DFT results

Compound; Symmetry; System; Functional; Remark; Axial component b of the ¹⁸¹Ta hyperfine tensor (A∥ = A_iso + 2b) [MHz]
HfZrO4; Pc, no. 7; defect pair of a tantalum atom occupying a hafnium lattice site and a strontium atom occupying a hafnium lattice site, polar orthorhombic phase, Hf and Zr in alternate (001) planes, charge 0, spin 1/2, about C1 symmetry, nucleus: Ta with 7 O at 1.85 to 2.28 Å, part of the defect, 3.74 Å from the atom with the most spin; HSE06; "transition-metal guests' couplings missed their lab check; this charge is never the stable one; the isotropic part lacks core polarization; in a test radical the isotropic part was over 25% off the all-electron value"; 0.12
ferroelectric orthorhombic HfO2; -; defect pair of a tantalum atom occupying a hafnium lattice site and an aluminum atom occupying a hafnium lattice site, charge +1, spin 1/2, about C1 symmetry, nucleus: Ta with 7 O at 1.93 to 2.26 Å, part of the defect, 4.19 Å from the atom with the most spin; r2SCAN on HSE06 geometries; "transition-metal guests' couplings missed their lab check; the electron may be partly the host's own; the isotropic part lacks core polarization; in a test radical the isotropic part was over 25% off the all-electron value"; 0.39